According to r²SCAN with HSE06 band edges, a vacant S site (Va_S) in CuGePS [R3m] (in the growth that favours it most) (remark: further charges may be stable) has a formation energy with Fermi level in mid gap of 0.76 eV.